Computed values

## monoclinic HfO2, nitrogen interstitial defect, in the q = +3 charge state
DFT-r2SCAN results
remark: such values missed their lab check
O 1s XPS binding energy shift from the pristine host (initial-state approximation, one atom 4.4 Å away from the defect center): 0.98 eV